Simulation summary

When TaV₂W₃(101) surface (P4/mmm) (11.8 Å film) is calculated with HSE, the work function φ is 3.9 eV.

When the (111) face of antifluorite potassium hexabromoiridate(IV) (11.7 Å film) is calculated with r²SCAN+SOC, the work function φ is 5.9 eV.

We ran optB86b-vdW on a sheet of NiSe2 (P-3m1) (3 layers) and found that its work function φ is 5.3 eV.

When Hf₃NbAl₂C₂(11-20) surface (P3m1) (4.8 Å film) is calculated with HSE, the work function φ is 3.7 eV.

When Sc₃CAs(100) surface (Cmcm) (3.5 Å film) is calculated with GGA-PBEsol, the work function φ is 2.9 eV.

We ran GGA-PBEsol on the (010) surface of ScPdAg (Cmcm) (13.7 Å film) and found that its work function φ is 4.2 eV.

When the (10-10) surface of Mg3ZnAl3 (P63/m) (13.7 Å film) is calculated with HSE, the work function φ is 3.8 eV.

We ran HSE03+SOC on ReSeTe(001) surface (F-43m) (10.2 Å film) and found that its work function φ is 4.6 eV.

When NbWO₄(110) surface (I4₁md) (4.9 Å film) is calculated with GGA-PBEsol, the work function φ is 4.9 eV.

We ran GGA-PBEsol on HfZr₃N₄(110) surface (P4/mmm) (11.4 Å film) and found that its work function φ is 2.3 eV.

We ran TASK on Sr₂PdAg(010) surface (P2₁/m) (9.2 Å film) and found that its work function φ is 2.0 eV.

When Mg₄SnSb(101) surface (P4/mmm) (3.9 Å film) is calculated with DFT-LDA, the work function φ is 3.1 eV.

We ran HSE on titanium monosulfide(11-20) surface (P6₃/mmc) (8.0 Å film) and found that its work function φ is 3.6 eV.

When the (110) surface of CrPd4 (I4/m) (8.6 Å film) is calculated with HSE (remark: not the ground state), the work function φ is 4.8 eV.

When YbFeGe(010) surface (C2/m) (4.1 Å film) is calculated with HSE (remark: doubtful), the work function φ is 3.3 eV.

We ran DFT-LDA on CuMnBiSe₃(100) surface (P2₁/m) (15.1 Å film) (remark: not the ground state) and found that its work function φ is 4.7 eV.

We ran r²SCAN+SOC on La₂IrAg(11-20) surface (R-3m) (6.3 Å film) and found that its work function φ is 3.0 eV.

When ScPt₃Al₂(10-10) surface (P6₃/mmc) (3.7 Å film) is calculated with HSE, the work function φ is 4.5 eV.

When Au₂ZnAl₂(010) surface (Pmmn) (4.3 Å film) is calculated with SOGGA, the work function φ is 4.4 eV.

When ZrBi(001) surface (P2₁3) (5.8 Å film) is calculated with DFT-LDA, the work function φ is 4.7 eV.

When a (010) film of Sc3In2Se6 (about 12 Å thick (on the ordered crystal's own axes), with Al for the outermost In) is calculated with r²SCAN, the work function φ is 5.2 eV.

We ran HSE on Sc₂SbSe(100) surface (Pnma) (16.9 Å film) and found that its work function φ is 4.2 eV.

We ran HISS on Fe₄Rh₅Cu(101) surface (P4/mmm) (8.8 Å film) and found that its work function φ is 3.8 eV.

We ran HSE on Ba₃Pd₂Ga₂(100) surface (Immm) (6.5 Å film) and found that its work function φ is 2.6 eV.